DFT results

With rev-vdW-DF2, we obtain for subsurface interstitial B under the stepped Rh(211) surface (1.4 B atoms/nm², most stable site 2.15 to 4.3 Å deep) a B z-coordinate relative to the top atoms of the clean slab (positive towards vacuum) of -3.71 Å, a shortest d(B–Rh) of 2.03 Å and a q_Bader(B) of 0.34 e.